Computed values

HSE06 gives Ca on Ga's site next to P on N's site in wurtzite GaN in P63mc (in its lowest form at each charge) (remark: the pair may not be bound; not checked against measurements) an E_f(strained) − E_f(unstrained) for q = -1 at EF = E_VBM, hydrostatic ΔV/V0 = -1.5% of 460 meV, an E_f(strained) − E_f(unstrained) for q = -1 at EF = E_VBM, hydrostatic ΔV/V0 = +1.5% of -451 meV, an E_form(ε_biax = -2%) − E_form(ε_biax = 0), (001) plane, q = -1, EF = EV of 1075 meV, an E_form(ε_biax = +2%) − E_form(ε_biax = 0), (001) plane, q = -1, EF = EV of -1202 meV, a formation energy at -1% strain under [100] uniaxial stress relative to the unstrained crystal, charge state -1, energetically most favourable orientation, Fermi level at the valence band maximum of 141 meV and a formation energy at +1% strain under [100] uniaxial stress relative to the unstrained crystal, charge state -1, energetically most favourable orientation, Fermi level at the valence band maximum of -222 meV.
HSE06 gives the Si-Mg pair (SiC–MgC) in cubic diamond (C) (minimum-energy configuration at every charge state) an E_f(strained) − E_f(unstrained) for q = +1 at EF = E_VBM, hydrostatic ΔV/V0 = -1.5% of 693 meV, an E_f(strained) − E_f(unstrained) for q = +1 at EF = E_VBM, hydrostatic ΔV/V0 = +1.5% of -684 meV, a ΔEf at -2% biaxial strain in the (001) plane, lowest-energy defect orientation, q = +1, EF = E_VBM of 1663 meV, a ΔEf at +2% biaxial strain in the (001) plane, lowest-energy defect orientation, q = +1, EF = E_VBM of -1502 meV, a formation energy at -1% strain under [110] uniaxial stress relative to the unstrained crystal, charge state +1, energetically most favourable orientation, Fermi level at the valence band maximum of 264 meV and a formation energy at +1% strain under [110] uniaxial stress relative to the unstrained crystal, charge state +1, energetically most favourable orientation, Fermi level at the valence band maximum of -514 meV.
HSE06 predicts that Ge on Al's site next to N on O's site in alpha-Al2O3 in R-3c (in its lowest form at each charge) (remark: the pair may not be bound; not checked against measurements) has an E_f(strained) − E_f(unstrained) for q = -2 at EF = E_VBM, hydrostatic ΔV/V0 = -1.5% of 396 meV, an E_f(strained) − E_f(unstrained) for q = -2 at EF = E_VBM, hydrostatic ΔV/V0 = +1.5% of -392 meV, an E_form(ε_biax = -2%) − E_form(ε_biax = 0), (001) plane, q = -2, EF = EV of 934 meV, an E_form(ε_biax = +2%) − E_form(ε_biax = 0), (001) plane, q = -2, EF = EV of -1344 meV, a formation energy at -1% strain under [100] uniaxial stress relative to the unstrained crystal, charge state -2, energetically most favourable orientation, Fermi level at the valence band maximum of 138 meV and a formation energy at +1% strain under [100] uniaxial stress relative to the unstrained crystal, charge state -2, energetically most favourable orientation, Fermi level at the valence band maximum of -258 meV.
HSE06 predicts that a Pt atom occupying a Zn lattice site (PtZn) in ZnO (minimum-energy configuration at every charge state) (remark: not checked against measurements) has an E_f(strained) − E_f(unstrained) for q = +1 at EF = E_VBM, hydrostatic ΔV/V0 = -1.5% of 122 meV, an E_f(strained) − E_f(unstrained) for q = +1 at EF = E_VBM, hydrostatic ΔV/V0 = +1.5% of -123 meV, an E_form(ε_biax = -2%) − E_form(ε_biax = 0), (001) plane, q = +1, EF = EV of 370 meV, an E_form(ε_biax = +2%) − E_form(ε_biax = 0), (001) plane, q = +1, EF = EV of -369 meV, a formation energy at -1% strain under [100] uniaxial stress relative to the unstrained crystal, charge state +1, energetically most favourable orientation, Fermi level at the valence band maximum of 33 meV and a formation energy at +1% strain under [100] uniaxial stress relative to the unstrained crystal, charge state +1, energetically most favourable orientation, Fermi level at the valence band maximum of -102 meV.
HSE06 predicts that Os on Ge's site in rutile GeO2 in P42/mnm (in its lowest form at each charge) (remark: not checked against measurements) has an E_f(strained) − E_f(unstrained) for q = +2 at EF = E_VBM, hydrostatic ΔV/V0 = -1.5% of 111 meV, an E_f(strained) − E_f(unstrained) for q = +2 at EF = E_VBM, hydrostatic ΔV/V0 = +1.5% of -110 meV, an E_form(ε_biax = -2%) − E_form(ε_biax = 0), (001) plane, q = +2, EF = EV of 24 meV, an E_form(ε_biax = +2%) − E_form(ε_biax = 0), (001) plane, q = +2, EF = EV of -60 meV, a change in defect formation energy at -1% strain under uniaxial stress along [100], charge state +2, Fermi level at the VBM of -8 meV and a change in defect formation energy at +1% strain under uniaxial stress along [100], charge state +2, Fermi level at the VBM of -19 meV.
HSE06 predicts that the P-N pair (PC–NC) in 4H-SiC in P6_3mc, #186 (minimum-energy configuration at every charge state) (remark: not checked against measurements) has an E_f(strained) − E_f(unstrained) for q = +1 at EF = E_VBM, hydrostatic ΔV/V0 = -1.5% of 210 meV, an E_f(strained) − E_f(unstrained) for q = +1 at EF = E_VBM, hydrostatic ΔV/V0 = +1.5% of -204 meV, an E_form(ε_biax = -2%) − E_form(ε_biax = 0), (001) plane, q = +1, EF = EV of 566 meV, a formation energy at -1% strain under [100] uniaxial stress relative to the unstrained crystal, charge state +1, energetically most favourable orientation, Fermi level at the valence band maximum of 143 meV and a formation energy at +1% strain under [100] uniaxial stress relative to the unstrained crystal, charge state +1, energetically most favourable orientation, Fermi level at the valence band maximum of -76 meV.
HSE06 gives Sb on Zn's site in ZnTe in F-43m (in its lowest form at each charge) (remark: not checked against measurements) an E_f(strained) − E_f(unstrained) for q = +2 at EF = E_VBM, hydrostatic ΔV/V0 = -1.5% of 141 meV, an E_f(strained) − E_f(unstrained) for q = +2 at EF = E_VBM, hydrostatic ΔV/V0 = +1.5% of -137 meV, a ΔEf at -2% biaxial strain in the (001) plane, lowest-energy defect orientation, q = +2, EF = E_VBM of 286 meV, a ΔEf at +2% biaxial strain in the (001) plane, lowest-energy defect orientation, q = +2, EF = E_VBM of 19 meV, a formation energy at -1% strain under [110] uniaxial stress relative to the unstrained crystal, charge state +2, energetically most favourable orientation, Fermi level at the valence band maximum of 136 meV and a formation energy at +1% strain under [110] uniaxial stress relative to the unstrained crystal, charge state +2, energetically most favourable orientation, Fermi level at the valence band maximum of 5 meV.
HSE06 gives the Sr-Mg pair (SrLa–MgAl) in rhombohedral AlLaO3 (minimum-energy configuration at every charge state) (remark: rough, as the host's stress is far from linear; not checked against measurements) a formation energy relative to the unstrained crystal at -1.5% hydrostatic volume strain, defect charge 0 of 230 meV, a formation energy relative to the unstrained crystal at +1.5% hydrostatic volume strain, defect charge 0 of -234 meV, a ΔE_form (+2% biaxial strain, (001) plane, q = 0) of -624 meV, a change in defect formation energy at -1% strain under uniaxial stress along [100] for charge state 0, most favorable orientation of 53 meV and a change in defect formation energy at +1% strain under uniaxial stress along [100] for charge state 0, most favorable orientation of -63 meV.
HSE06 predicts that the vacancy-Y pair (VN–YAl) in AlN (minimum-energy configuration at every charge state) (remark: not checked against measurements) has a formation energy relative to the unstrained crystal at -1.5% hydrostatic volume strain, defect charge 0 of 190 meV, a formation energy relative to the unstrained crystal at +1.5% hydrostatic volume strain, defect charge 0 of -193 meV, a ΔE_form (-2% biaxial strain, (001) plane, q = 0) of 328 meV, a ΔE_form (+2% biaxial strain, (001) plane, q = 0) of -390 meV, a change in defect formation energy at -1% strain under uniaxial stress along [100] for charge state 0, most favorable orientation of 11 meV and a change in defect formation energy at +1% strain under uniaxial stress along [100] for charge state 0, most favorable orientation of -91 meV.
HSE06 gives the Sn-S pair (SnSi–SO) in low quartz (SiO2) (minimum-energy configuration at every charge state) (remark: the supercell may bias an open shell's anisotropy; not checked against measurements) an E_f(strained) − E_f(unstrained) for q = +1 at EF = E_VBM, hydrostatic ΔV/V0 = -1.5% of 71 meV, an E_f(strained) − E_f(unstrained) for q = +1 at EF = E_VBM, hydrostatic ΔV/V0 = +1.5% of -62 meV, an E_form(ε_biax = -2%) − E_form(ε_biax = 0), (001) plane, q = +1, EF = EV of 182 meV, an E_form(ε_biax = +2%) − E_form(ε_biax = 0), (001) plane, q = +1, EF = EV of -138 meV, a formation energy at -1% strain under [100] uniaxial stress relative to the unstrained crystal, charge state +1, energetically most favourable orientation, Fermi level at the valence band maximum of -9 meV and a formation energy at +1% strain under [100] uniaxial stress relative to the unstrained crystal, charge state +1, energetically most favourable orientation, Fermi level at the valence band maximum of -68 meV.
HSE06 gives the Zn-Sn pair (ZnGa–SnGa) in beta-Ga2O3 (minimum-energy configuration at every charge state) (remark: the supercell may bias an open shell's anisotropy; not checked against measurements) an E_f(strained) − E_f(unstrained) for q = +1 at EF = E_VBM, hydrostatic ΔV/V0 = -1.5% of 166 meV, an E_f(strained) − E_f(unstrained) for q = +1 at EF = E_VBM, hydrostatic ΔV/V0 = +1.5% of -165 meV, an E_form(ε_biax = -2%) − E_form(ε_biax = 0), (001) plane, q = +1, EF = EV of 293 meV, a change in defect formation energy at -1% strain under uniaxial stress along [100], charge state +1, Fermi level at the VBM of 18 meV and a change in defect formation energy at +1% strain under uniaxial stress along [100], charge state +1, Fermi level at the VBM of -16 meV.
HSE06 predicts that the Zn-S pair (ZnSi–SSi) in Si (minimum-energy configuration at every charge state) has a formation energy relative to the unstrained crystal at -1.5% hydrostatic volume strain, defect charge 0 of 7 meV, a formation energy relative to the unstrained crystal at +1.5% hydrostatic volume strain, defect charge 0 of -13 meV, a ΔEf at -2% biaxial strain in the (001) plane, lowest-energy defect orientation, q = 0 of -8 meV, a ΔEf at +2% biaxial strain in the (001) plane, lowest-energy defect orientation, q = 0 of -40 meV, a change in defect formation energy at -1% strain under uniaxial stress along [110] for charge state 0, most favorable orientation of 0 meV and a change in defect formation energy at +1% strain under uniaxial stress along [110] for charge state 0, most favorable orientation of -6 meV.